Task: estimate the r2SCAN+rVV10//rev-vdW-DF2 result for the H-transfer step from adsorbed CHC(O)CHCO to the Ru(10-11) surface, CHC(O)CHCO* → CC(O)CHCO* + H* (remark: the same calculation in rev-vdW-DF2 missed its lab check).
Answer: activation barrier relative to the adsorbed reactant 0.47 eV

Task: estimate the rev-vdW-DF2 result for the reaction IrO(EtCp)* → Ir(EtCp)* + O* on Ir(211) (remark: this method missed its lab check).
Answer: activation barrier relative to the adsorbed reactant 0.35 eV